| Compound | Space group | Functional | Result |
|---|---|---|---|
| Ti2CoIr2CuIn2 | P-4m2, #115 | DFT (r2SCAN) | Drude plasma energy ħΩ_p 3.45 eV; square root of the mean-square Fermi velocity 3.57 ×10⁵ m/s; λ × ρ_0 15.2 ×10⁻¹⁶ Ω m²; plasma frequency along the direction where it is lowest 3.45 eV; maximum plasma frequency 3.47 eV; figure of merit ρλ along the optimal transport axis 15.1 ×10⁻¹⁶ Ω m² |
| epsilon-Fe2N | P-31m, #162 | DFT (r2SCAN) | Drude plasma energy ħΩ_p 2.69 eV; square root of the mean-square Fermi velocity 2.47 ×10⁵ m/s; λ × ρ_0 18.0 ×10⁻¹⁶ Ω m²; plasma frequency along the direction where it is lowest 2.52 eV; maximum plasma frequency 2.99 eV; figure of merit ρλ along the optimal transport axis 15.2 ×10⁻¹⁶ Ω m² |
| Y2Zn2InAl | Cm, #8 | DFT (r2SCAN) | Drude plasma energy ħΩ_p 3.51 eV; square root of the mean-square Fermi velocity 4.70 ×10⁵ m/s; λ × ρ_0 21.1 ×10⁻¹⁶ Ω m²; plasma frequency along the direction where it is lowest 2.98 eV; maximum plasma frequency 3.92 eV; figure of merit ρλ along the optimal transport axis 17.9 ×10⁻¹⁶ Ω m² |
| Pd4CuTe | Cmcm, #63 | DFT (r2SCAN) | Drude plasma energy ħΩ_p 3.39 eV; square root of the mean-square Fermi velocity 3.22 ×10⁵ m/s; λ × ρ_0 15.8 ×10⁻¹⁶ Ω m²; plasma frequency along the direction where it is lowest 3.03 eV; maximum plasma frequency 3.79 eV; figure of merit ρλ along the optimal transport axis 12.9 ×10⁻¹⁶ Ω m² |
| InSn | P4/mmm, #123 | DFT (r2SCAN) | Drude plasma energy ħΩ_p 9.67 eV; square root of the mean-square Fermi velocity 14.0 ×10⁵ m/s; λ × ρ_0 7.72 ×10⁻¹⁶ Ω m²; plasma frequency along the direction where it is lowest 8.99 eV; maximum plasma frequency 9.99 eV; figure of merit ρλ along the optimal transport axis 7.35 ×10⁻¹⁶ Ω m² |
| Y2UAs3 | I4/mmm, #139 | DFT (r2SCAN) | Drude plasma energy ħΩ_p 2.30 eV; square root of the mean-square Fermi velocity 4.10 ×10⁵ m/s; λ × ρ_0 44.6 ×10⁻¹⁶ Ω m²; plasma frequency along the direction where it is lowest 1.90 eV; maximum plasma frequency 2.47 eV; figure of merit ρλ along the optimal transport axis 39.6 ×10⁻¹⁶ Ω m² |
| Ag2Au3Ga2 | C2/m | DFT (r2SCAN) | Drude plasma energy ħΩ_p 5.78 eV; square root of the mean-square Fermi velocity 9.39 ×10⁵ m/s; λ × ρ_0 14.5 ×10⁻¹⁶ Ω m²; plasma frequency along the direction where it is lowest 5.20 eV; maximum plasma frequency 6.48 eV; figure of merit ρλ along the optimal transport axis 12.1 ×10⁻¹⁶ Ω m² |
| Ca4Ni | Pm-3m, #221 | DFT (r2SCAN) | Drude plasma energy ħΩ_p 3.34 eV; square root of the mean-square Fermi velocity 4.74 ×10⁵ m/s; λ × ρ_0 22.3 ×10⁻¹⁶ Ω m² |
| Ca4AuSn3 | P4/mmm, #123 | DFT (r2SCAN) | Drude plasma energy ħΩ_p 5.52 eV; square root of the mean-square Fermi velocity 8.94 ×10⁵ m/s; λ × ρ_0 15.7 ×10⁻¹⁶ Ω m²; plasma frequency along the direction where it is lowest 2.32 eV; maximum plasma frequency 6.56 eV; figure of merit ρλ along the optimal transport axis 11.3 ×10⁻¹⁶ Ω m² |
| Pt5HgP | P4/mmm | DFT (r2SCAN) | Drude plasma energy ħΩ_p 4.40 eV; square root of the mean-square Fermi velocity 5.42 ×10⁵ m/s; λ × ρ_0 15.7 ×10⁻¹⁶ Ω m²; plasma frequency along the direction where it is lowest 3.95 eV; maximum plasma frequency 4.60 eV; figure of merit ρλ along the optimal transport axis 15.0 ×10⁻¹⁶ Ω m² |
| Sr2Mg5Al5 | Pmmm, #47 | DFT (r2SCAN) | Drude plasma energy ħΩ_p 4.89 eV; square root of the mean-square Fermi velocity 7.47 ×10⁵ m/s; λ × ρ_0 16.4 ×10⁻¹⁶ Ω m²; plasma frequency along the direction where it is lowest 4.11 eV; maximum plasma frequency 5.37 eV; figure of merit ρλ along the optimal transport axis 13.7 ×10⁻¹⁶ Ω m² |
| YbGa2H2 | P-3m1, #164 | DFT (r2SCAN) | Drude plasma energy ħΩ_p 2.11 eV; square root of the mean-square Fermi velocity 4.54 ×10⁵ m/s; λ × ρ_0 54.5 ×10⁻¹⁶ Ω m²; plasma frequency along the direction where it is lowest 1.96 eV; maximum plasma frequency 2.38 eV; figure of merit ρλ along the optimal transport axis 47.2 ×10⁻¹⁶ Ω m² |
| Ni4Sb3Se5 | R3, #146 | DFT (r2SCAN) | Drude plasma energy ħΩ_p 2.85 eV; square root of the mean-square Fermi velocity 3.44 ×10⁵ m/s; λ × ρ_0 22.1 ×10⁻¹⁶ Ω m²; plasma frequency along the direction where it is lowest 2.66 eV; maximum plasma frequency 3.21 eV; figure of merit ρλ along the optimal transport axis 17.6 ×10⁻¹⁶ Ω m² |
| Y3AuAl3Ge2 | P-62m | DFT (r2SCAN) | Drude plasma energy ħΩ_p 3.32 eV; square root of the mean-square Fermi velocity 4.34 ×10⁵ m/s; λ × ρ_0 20.5 ×10⁻¹⁶ Ω m²; plasma frequency along the direction where it is lowest 2.47 eV; maximum plasma frequency 3.68 eV; figure of merit ρλ along the optimal transport axis 17.3 ×10⁻¹⁶ Ω m² |
| Ba2AuS | Pmmn | r²SCAN+rVV10 | Drude plasma energy ħΩ_p 2.52 eV; square root of the mean-square Fermi velocity 4.04 ×10⁵ m/s; λ × ρ_0 32.4 ×10⁻¹⁶ Ω m²; plasma frequency along the direction where it is lowest 1.51 eV; maximum plasma frequency 3.55 eV; figure of merit ρλ along the optimal transport axis 17.0 ×10⁻¹⁶ Ω m² |
| Sc6MgZr3 | P2_1/m, #11 | DFT (r2SCAN) | Drude plasma energy ħΩ_p 1.76 eV; square root of the mean-square Fermi velocity 1.69 ×10⁵ m/s; λ × ρ_0 29.2 ×10⁻¹⁶ Ω m²; plasma frequency along the direction where it is lowest 1.06 eV; maximum plasma frequency 2.52 eV; figure of merit ρλ along the optimal transport axis 15.2 ×10⁻¹⁶ Ω m² |
| Pt2AuB | R-3m | DFT (r2SCAN) | Drude plasma energy ħΩ_p 4.39 eV; square root of the mean-square Fermi velocity 7.42 ×10⁵ m/s; λ × ρ_0 20.0 ×10⁻¹⁶ Ω m²; plasma frequency along the direction where it is lowest 3.28 eV; maximum plasma frequency 6.03 eV; figure of merit ρλ along the optimal transport axis 11.1 ×10⁻¹⁶ Ω m² |
| LaPtGa2 | Cmcm, #63 | DFT (r2SCAN) | Drude plasma energy ħΩ_p 3.16 eV; square root of the mean-square Fermi velocity 3.37 ×10⁵ m/s; λ × ρ_0 18.1 ×10⁻¹⁶ Ω m²; plasma frequency along the direction where it is lowest 2.59 eV; maximum plasma frequency 3.79 eV; figure of merit ρλ along the optimal transport axis 13.2 ×10⁻¹⁶ Ω m² |
| Eu3Ga8 | Immm, #71 | DFT (r2SCAN) | Drude plasma energy ħΩ_p 3.22 eV; square root of the mean-square Fermi velocity 3.95 ×10⁵ m/s; λ × ρ_0 22.3 ×10⁻¹⁶ Ω m²; plasma frequency along the direction where it is lowest 1.75 eV; maximum plasma frequency 3.87 eV; figure of merit ρλ along the optimal transport axis 17.0 ×10⁻¹⁶ Ω m² |
| La2CoGa4Sn2 | I4/mmm, #139 | DFT (r2SCAN) | Drude plasma energy ħΩ_p 2.80 eV; square root of the mean-square Fermi velocity 4.04 ×10⁵ m/s; λ × ρ_0 27.0 ×10⁻¹⁶ Ω m²; plasma frequency along the direction where it is lowest 2.78 eV; maximum plasma frequency 2.84 eV; figure of merit ρλ along the optimal transport axis 26.1 ×10⁻¹⁶ Ω m² |
| PdPtB | Fdd2 | DFT (r2SCAN) | Drude plasma energy ħΩ_p 4.19 eV; square root of the mean-square Fermi velocity 5.50 ×10⁵ m/s; λ × ρ_0 16.7 ×10⁻¹⁶ Ω m²; plasma frequency along the direction where it is lowest 3.36 eV; maximum plasma frequency 4.98 eV; figure of merit ρλ along the optimal transport axis 12.6 ×10⁻¹⁶ Ω m² |
| HfPd6Zn5 | Cmmm, #65 | DFT (r2SCAN) | Drude plasma energy ħΩ_p 4.60 eV; square root of the mean-square Fermi velocity 6.89 ×10⁵ m/s; λ × ρ_0 16.7 ×10⁻¹⁶ Ω m²; plasma frequency along the direction where it is lowest 2.89 eV; maximum plasma frequency 6.07 eV; figure of merit ρλ along the optimal transport axis 10.0 ×10⁻¹⁶ Ω m² |
| Cu3Ag | C2/m | DFT (r2SCAN) | Drude plasma energy ħΩ_p 8.38 eV; square root of the mean-square Fermi velocity 11.2 ×10⁵ m/s; λ × ρ_0 7.96 ×10⁻¹⁶ Ω m²; plasma frequency along the direction where it is lowest 8.15 eV; maximum plasma frequency 8.52 eV; figure of merit ρλ along the optimal transport axis 7.49 ×10⁻¹⁶ Ω m² |
| Ag2CuSiTe4 | I-4, #82 | r²SCAN+rVV10 | Drude plasma energy ħΩ_p 2.57 eV; square root of the mean-square Fermi velocity 2.96 ×10⁵ m/s; λ × ρ_0 25.6 ×10⁻¹⁶ Ω m²; plasma frequency along the direction where it is lowest 2.52 eV; maximum plasma frequency 2.60 eV; figure of merit ρλ along the optimal transport axis 24.1 ×10⁻¹⁶ Ω m² |
| MnFe2CoP2 | Pmc2_1, #26 | DFT (r2SCAN) | Drude plasma energy ħΩ_p 1.54 eV; square root of the mean-square Fermi velocity 2.48 ×10⁵ m/s; λ × ρ_0 56.7 ×10⁻¹⁶ Ω m²; plasma frequency along the direction where it is lowest 1.39 eV; maximum plasma frequency 1.73 eV; figure of merit ρλ along the optimal transport axis 43.9 ×10⁻¹⁶ Ω m² |
| Sr3AgSi2 | Pnma | DFT (r2SCAN) | Drude plasma energy ħΩ_p 1.82 eV; square root of the mean-square Fermi velocity 2.33 ×10⁵ m/s; λ × ρ_0 38.5 ×10⁻¹⁶ Ω m²; plasma frequency along the direction where it is lowest 0.90 eV; maximum plasma frequency 2.88 eV; figure of merit ρλ along the optimal transport axis 17.3 ×10⁻¹⁶ Ω m² |
| La2Ag5Al3 | P-4m2, #115 | DFT (r2SCAN) | Drude plasma energy ħΩ_p 3.61 eV; square root of the mean-square Fermi velocity 4.26 ×10⁵ m/s; λ × ρ_0 17.5 ×10⁻¹⁶ Ω m²; plasma frequency along the direction where it is lowest 2.86 eV; maximum plasma frequency 3.92 eV; figure of merit ρλ along the optimal transport axis 14.8 ×10⁻¹⁶ Ω m² |
| In2Hf3S6 | C2/m, #12 | DFT (r2SCAN) | Drude plasma energy ħΩ_p 2.80 eV; square root of the mean-square Fermi velocity 4.70 ×10⁵ m/s; λ × ρ_0 32.3 ×10⁻¹⁶ Ω m²; plasma frequency along the direction where it is lowest 1.03 eV; maximum plasma frequency 3.80 eV; figure of merit ρλ along the optimal transport axis 20.5 ×10⁻¹⁶ Ω m² |
| Y4AlAt5 | C2/m, #12 | r²SCAN+rVV10 | Drude plasma energy ħΩ_p 1.90 eV; square root of the mean-square Fermi velocity 3.51 ×10⁵ m/s; λ × ρ_0 50.3 ×10⁻¹⁶ Ω m²; plasma frequency along the direction where it is lowest 0.74 eV; maximum plasma frequency 3.07 eV; figure of merit ρλ along the optimal transport axis 19.7 ×10⁻¹⁶ Ω m² |
| Cr5MnCo6 | Cmmm, #65 | DFT (r2SCAN) | Drude plasma energy ħΩ_p 3.50 eV; square root of the mean-square Fermi velocity 2.99 ×10⁵ m/s; λ × ρ_0 13.5 ×10⁻¹⁶ Ω m²; plasma frequency along the direction where it is lowest 3.41 eV; maximum plasma frequency 3.58 eV; figure of merit ρλ along the optimal transport axis 12.6 ×10⁻¹⁶ Ω m² |
| V5CoIr4 | P4/mmm, #123 | DFT (r2SCAN) | Drude plasma energy ħΩ_p 5.06 eV; square root of the mean-square Fermi velocity 3.70 ×10⁵ m/s; λ × ρ_0 8.06 ×10⁻¹⁶ Ω m²; plasma frequency along the direction where it is lowest 2.69 eV; maximum plasma frequency 5.89 eV; figure of merit ρλ along the optimal transport axis 5.87 ×10⁻¹⁶ Ω m² |
| Nb4MnRu3 | P4/mmm, #123 | DFT (r2SCAN) | Drude plasma energy ħΩ_p 4.58 eV; square root of the mean-square Fermi velocity 4.16 ×10⁵ m/s; λ × ρ_0 11.1 ×10⁻¹⁶ Ω m²; plasma frequency along the direction where it is lowest 2.97 eV; maximum plasma frequency 5.20 eV; figure of merit ρλ along the optimal transport axis 8.64 ×10⁻¹⁶ Ω m² |